Computed values

When the reaction OH* + BuSH → SBu* + H2O (BuSH = butanethiol) on a-HfO2 (6.7 OH/nm²) (supercell area 1.19 nm², p_gas = 10 Pa) is calculated with transition-state theory on ωB97M-V//r²SCAN+rVV10 (remark: r2SCAN+rVV10 missed its lab check on sticking probabilities; one patch of a glass that a learned potential made), the log10 of the net rate per site in s⁻¹, ignoring competing reactions (150 °C) is 3.0, the log10 of the net rate per site in s⁻¹, ignoring competing reactions (250 °C) is 2.5, the log10 of the net rate per site in s⁻¹, ignoring competing reactions (350 °C) is 2.0 and the log10 of the net rate per site in s⁻¹, ignoring competing reactions (450 °C) is 1.6.
We ran r²SCAN+rVV10 on the reaction HfCl4 → HfCl4 (which only trades Cl with the surface, and is left with no bond to it) on Cl- and NH-capped β-Si3N4(0001) (6.0 and 6.0 sites/nm², respectively) (surface cell area 1.50 nm²) and found that its Cl-Si distance at the transition state (a bond that the reaction forms) is 3.17 Å, its Si-Cl distance at the transition state (a bond that the reaction breaks) is 2.88 Å, its lower bound on the transition state's imaginary frequency is 99 cm-1 and its zero-point correction to the transition-state energy (relative to the separated reactants) is 0.00 eV.
When tricarbonyl(2,3-dimethylbutadiene)ruthenium adsorbed on H-terminated Ru(0001) with one H atom in every fcc hollow (surface cell area 1.01 nm²) is calculated with r²SCAN+rVV10, the change in the cell's dipole moment on adsorption (positive if its positive end points outward) is -0.27 e Å, the change in work function on adsorption is 0.49 eV, the zero-point correction to the adsorption energy is -0.01 eV and the harmonic entropy of adsorption (250 °C, 1 bar) is -182 J/(mol K).
We ran r²SCAN+rVV10 on the reaction Ru(chd)(CO)3 → Ru(chd)(CO)2* + CO* (Ru(chd)(CO)3 = tricarbonyl(1,3-cyclohexadiene)ruthenium) at a full inhibitor layer of acetylacetone (enol) (bound by Hacac → C5H7O2* + ½ H2; 2.7 per nm²), less one molecule per cell, on bare Cu(111) (1.48 nm² cell) (remark: not checked against measurements; the inhibitors move aside, over an unknown barrier) and found that its transition-state energy (relative to the separated reactants) is -0.83 eV, its activation barrier (from the adsorbed state) is 0.47 eV, its shift of the transition-state energy by the inhibitor (inhibited less uninhibited surface, each at its best site) is 0.22 eV and its reaction energy (from the separated reactants to the adsorbed products) is -1.64 eV.